Simulation summary

Within DFT (PBEsol), the band of the skeletal bend at CH bonded to two C and Hf (the lower in wavenumber of 2 such; 2 modes per cell) at the reacting site after the step O-Hf(C5H5)(NMe2)2* → O-HfH(C5H5)(NMe2)* + MeN=CH2 (earlier: HfCp(NMe2)3 binds at O-H and loses NMe2 as HNMe2) on α-cristobalite SiO2(101) with 4.9 single silanols per nm² (1.6 nm² cell) (remark: not checked against measurements; the product may have lower forms; rough, from few k-points) is found to have an IR intensity per cell summed over both in-plane directions of 6.2 km/mol. The band of the umbrella of SiH3 bonded to Ge (one mode per cell) at the reacting site after the step SiH4(g) → SiH3* + H* (at two bonded surface atoms (bare Ge and bare Ge)) on otherwise H-covered Si(110) (1.3 nm² cell) was studied in rev-vdW-DF2 (remark: not checked against measurements; the product may have lower forms), where its out-of-plane IR intensity per cell equals 110 km/mol.